Computed values

At the r2SCAN+rVV10 level, Mg_Ga at the 180° (21-30) domain wall in wurtzite GaN (an IDB* with a kink every 2½ cells, whose step moves those kinks, charge -1, one defect per 87 Å² of wall) shows a shortest bond of Mg (at its best place at the wall) of 2.01 Å, a Bader charge of Mg (at its best place at the wall) of 1.70 e, a shortest bond of Mg (in its preferred domain) of 2.03 Å and a Bader charge of Mg (in its preferred domain) of 1.69 e. According to r2SCAN+rVV10, a (Mg_Zn)₂ complex at the 180° domain wall lying in the (21-30) plane of wurtzite ZnO (an IDB* with a kink every 2½ cells, whose step moves those kinks, charge 0, defect at (0.333, 0.667, 0) and (-0.333, 0.333, -0.5) of the non-polar parent's cell, one defect per 89 Å² of wall) has a shortest bond of Mg (at its best place at the wall) of 1.94 Å, a Bader charge of Mg (at its best place at the wall) of 1.74 e, a shortest bond of Mg (in its preferred domain) of 1.96 Å and a Bader charge of Mg (in its preferred domain) of 1.74 e.